When a Ga atom (neighbours O at 1.81, 1.82 and 1.83 Å; H at 1.73 Å; nearest metal Zn at 3.15 Å; 1.73 Å from the defect) at an O vacancy holding two H (charge +1; as two H on metals; the missing O was bonded to 1 Ga and 2 Zn; nearest metals Zn at 1.8 Å, Ga at 2.2 Å, Zn at 2.5 Å, Zn at 3.3 Å and Ga at 3.7 Å) in InGaZnO4 (amorphous, low density, 5.53 g/cm³) is calculated with LAK on r²SCAN geometries (remark: a learned potential made the glass; the structure isn't a minimum in HSE06; the isotropic part lacks core polarization; this form is never the stable one in HSE06), the isotropic average Tr(A)/3 of the ⁶⁹Ga hyperfine tensor is -51.2 MHz, the smallest-magnitude principal component of the ⁶⁹Ga HFC tensor is -26.3 MHz, the principal ⁶⁹Ga HFCC (middle in magnitude) is -62.9 MHz and the largest-magnitude principal value of the ⁶⁹Ga hyperfine tensor is -64.4 MHz.